## gaseous RhO(acac), acac: acetylacetonate
r²SCAN-D4//ωB97X-D3(BJ) results
remark: the singlet is spin-contaminated, so the true gap may be twice this
E(singlet) − E(triplet): 22.5 kJ mol⁻¹

## Σ19 (116)[1-10] symmetric tilt grain boundary in fcc Ir
LAK + Landauer transport results
remark: the same calculation in r2SCAN missed its lab check; may include another fault beside the boundary; may depend on the cell's size
ASR (area-specific resistance): 0.672 fΩ m²
mean electron reflection probability: 57.5 %
ballistic Landauer conductance per unit area: 0.8557 ×10¹⁵ S/m²

## α-aluminum(III) oxide, Siᵢ, charge state +4, free-carrier scattering neglected, directionally averaged
HSE06 (partly with r²SCAN force constants) + T-matrix and Boltzmann transport results
remark: the same calculation in r2SCAN missed its lab check on dopants that give free carriers; the defect's scattering is probably a little low
critical defect density n_c for a 10% loss of lattice thermal conductivity (LTC) at 300 K: 2.3e+19 per cm³
critical defect density n_c for a 50% loss of lattice thermal conductivity (LTC) at 300 K: 3.7e+20 per cm³

## electron-attachment-induced OH loss from gas-phase Hf(OH)₂ giving Hf(OH)⁻
CCSD(T)//ωB97X-D3(BJ) results
remark: not checked against measurements
minimum energy thermochemically required for the reaction at 0 K: 5.72 eV

## hydroxylated monoclinic ZrO2(-111), with 4.5 bridging OH per nm², reaction O-H* + MoCl5 → O-MoCl4* + HCl at a full inhibitor layer of butanethiol (bound by BuSH + OH* → C4H9S* + H2O; 3.0 per nm²), 1.33 nm² cell
HSE06-D3(BJ)//r²SCAN+rVV10 results
remark: not checked against measurements
reaction energy to the fully separated products, referenced to the separated reactants: -1.35 eV

## pair of neutral N and O atoms in vacuum, ΔE = E_pair − ΣE_atom, lowest electronic state identified
scalar-relativistic LDA results
remark: not checked against measurements
pair interaction energy at an interatomic distance of 0.05 Å: 11573.0 eV
pair interaction energy at an interatomic distance of 0.07 Å: 7403.9 eV
pair interaction energy at an interatomic distance of 0.1 Å: 4432.5 eV
pair interaction energy at an interatomic distance of 0.125 Å: 3116.9 eV
pair interaction energy at an interatomic distance of 0.15 Å: 2284.8 eV
pair interaction energy at an interatomic distance of 0.2 Å: 1340.5 eV

## adsorbed AlCl₃ on bare Re(0001), coverage 0.95 × 10¹⁴ cm⁻², molecular state
vdW-DF2 results
remark: the same calculation in r2SCAN+rVV10 missed its lab check
energy of adsorption from half an isolated Al₂Cl₆ molecule: -0.91 eV

## amorphous InGaZnO4 (cooled at 270 K/ps), In atom (bonded to 6 O; 3.65 Å from the defect) at an O vacancy (charge 0; the missing O was bonded to 2 In and 1 Ga; nearest metals In at 1.7 Å, In at 2.1 Å, Ga at 2.4 Å, Ga at 3.1 Å and Ga at 3.4 Å)
DFT-r2SCAN results
remark: not checked against measurements; a learned potential made the glass; the structure isn't a minimum in HSE06; with the core hole its sign may differ
In 1s binding energy shift without final-state effects, relative to the In average in the defect-free film: 0.49 eV
initial-state indium 1s core-electron binding energy minus that of the same atom without the defect: 0.16 eV